Simulation summary

crystal, functional, remark, diffusion barrier of the Te interstitial or interstitialcy along [1-10] [eV], diffusion barrier of the Te interstitial or interstitialcy along [11-4] [eV]
Te diffusion along the Σ9 (221)[1-10] symmetric tilt grain boundary in fcc Ag, DFT-r2SCAN, this method missed its lab check; may depend on the cell's width, 0.45, 0.58